Computed values

Cu2Sb-type AlGeMn(100) in P4/nmm, No. 129, 7.7 Å film by LDA → total magnetic moment per atom 0.7 μB/atom
bcc Fe in Im3̄m, No. 229 by PBE → total magnetic moment per atom 2.2 μB/atom [lab value: saturation moment per atom 2.2 μB (bulk)]